Calculated properties

DFT-HSE06 predicts that Mn replacing Ga in GaAl7N8 (Cm, #8) (an ordered alloy, with the pure elements as reservoirs) (remark: a hybrid suits this metal reservoir poorly; not checked against measurements) has a defect formation energy E^f for a mid-gap Fermi level of 0.71 eV, a preferred defect charge q with the electron chemical potential at mid-gap of -1 e, a formation energy E_f of the defect with charge +2 for a Fermi level at the top of the valence band of -0.82 eV, a formation energy E_f of the defect with charge +1 for a Fermi level at the top of the valence band of -0.14 eV, a formation energy E_f of the defect with charge 0 for a Fermi level at the top of the valence band of 1.09 eV and a formation energy E_f of the defect with charge -1 for a Fermi level at the top of the valence band of 3.33 eV.
RPBE//rev-vdW-DF2 predicts that CF3CHCHC(CF3)O* → CF3CCHC(CF3)O* + H*, Al/Cu-terminated θ-CuAl2(101) has an apparent activation energy relative to the gas-phase reactant of 0.50 eV.
rev-vdW-DF2//r²SCAN+rVV10 gives the etch step *SH + *SH → *S + H2S(g) (H2S forming from SH and a neighbouring SH; once the site has reacted with 2 HF) on zb-ZnS(110), bare (1.22 nm² cell) (remark: not checked against measurements; a higher saddle may lie on the way; a lower path may exist; the initial surface may have a lower form; the saddle covers only a later part of the step; the saddle covers only part of the step; the saddle may be that of another motion) an activation energy of the reverse reaction, measured from the adsorbed products of 1.79 eV.
DFT-r2SCAN gives an O atom (neighbours Ga at 1.81 Å (which has 4 O), In at 2.11 Å (5 O), In at 2.16 Å (6 O)) in amorphous In-Ga-Zn oxide (In:Ga:Zn = 3:2:1) (defect-free, quenched sample 3) (remark: not checked against measurements; a learned potential made the glass) an initial-state ΔBE(O 1s) vs. the O mean in the defect-free film of -0.13 eV.
binary-encounter-Bethe (BEB) theory on G0W0 levels//ωB97X-D3(BJ) gives gaseous InCl2I (name: dichloroiodoindium) (remark: this method missed its lab check) a maximum total electron-impact ionization cross section of 15.7 Å².
DFT-r2SCAN gives La diffusion by exchange with a vacancy in Mo3Al (Pm-3n, #223) (on Mo's site, paired with a vacancy of Mo, rich limits set by the pure elements or spontaneous vacancies, ignoring other compounds) (remark: this method missed its lab check; diffusion in real samples may be far faster) a Mo-rich activation energy for diffusion via equilibrium vacancies of 5.68 eV and an Al-rich activation energy for diffusion via equilibrium vacancies of 5.34 eV.
r²SCAN+rVV10 gives the band of the Hf-O stretch of OH bonded to Hf (mixed with the bend of OH bonded to Hf; the 2nd highest in wavenumber of 3 such; one mode per cell) at the reacting site after the step O-HfCl(OH)2* + H2O → O-Hf(OH)3* + HCl (earlier: HfCl4 binds at O-H and loses Cl as HCl, then H2O replaces the grafted group's Cl with OH, releasing HCl (twice)) on α-cristobalite SiO2(101) with 4.9 single silanols per nm² (1.6 nm² cell) (remark: the product may have lower forms) a mean internuclear distance r of the bonds taking part in the stretch of 1.988 Å, a longitudinal interatomic force constant (Cartesian IFC) of the bond of 17.1 eV/Å² and a share of the assigned vibration in the band of 54 %.
r²SCAN-D4/SMD//B3LYP-D4 predicts that two-HF cleavage of the Si–C bond of Si(OH)F2–CH2SiH3 in aqueous solution, a cluster model of either SiC or SiCO (3 further explicit waters, etchant at 1 mol/L, its parts already together, associative path) (remark: this method missed its lab check) has a ΔG(separated reactants → product complex) at 25 °C of -92.9 kJ/mol.